Task: estimate the MS1 result for Nb2Ta in C2/m.
Answer: ΔEf -0.01 eV per atom

Q: What does DFT-PBEsol give for BaNi3 in R-3m (+2% strain along the [0001] axis, no transverse cell relaxation) (remark: without LO-TO splitting)?
A: The highest Γ-point phonon frequency is 272 cm⁻¹.

Q: What does r2SCAN+D3(BJ) give for Ag2O5Sc2Se2Sr3 in I4/mmm?
A: The V/N is 16.8 Å³/atom.

Task: estimate the DFT (r2SCAN) result for Al2As3Ga4Sb3 in P3m1.
Answer: mass density 4.950 g/cm^3, average nearest-neighbor distance 2.517 angstrom, cell parameter a 4.178 angstrom, c-axis lattice parameter 20.48 angstrom and mean distance between the aluminum site and the 4 closest atoms 2.560 angstrom

Task: estimate the hybrid DFT (HSE06) result for wurtzite BeTe ((11-20) biaxial strain, ε = -0.75%).
Answer: V/N 22.0 Å³/atom

Task: estimate the revTPSS result for LaOsSi3 in I4mm.
Answer: electronic DOS in a window of about ±0.2 eV centered on the Fermi energy 0.364 states/eV per atom

Task: estimate the rVV10 result for Mg2AsPS6 in R3.
Answer: average electron effective mass 0.73 m₀

Task: estimate the CAM-B3LYP result for Cs2Se in Fm-3m.
Answer: calculated band gap 5.08 eV

Task: estimate the BEEF-vdW result for C4HfSiTi2 in P3m1.
Answer: harmonic mean of the directional hole effective masses 1.208 m₀

Task: estimate the DFT-PBEsol result for AgBrCaI5 in P1.
Answer: electronic DOS in a window of about ±0.2 eV centered on the Fermi energy 0.440 states/eV per atom, Voigt–Reuss–Hill shear modulus 5.89 GPa, Hill-averaged Young's modulus 15.86 GPa, νH 0.347, aggregate compressional wave velocity VP 2.264 km s⁻¹ and polycrystalline transverse sound velocity 1.095 km s⁻¹

Task: estimate the DFT-PBEsol result for Ba2PbS3 in P-3m1.
Answer: ΔEf -1.60 eV per atom

Task: estimate the PET-MAD-S 1.6 (machine-learned potential) result for Cd2Mg2S3Se in C2 (remark: without LO-TO splitting).
Answer: highest Γ-point phonon frequency 350 cm⁻¹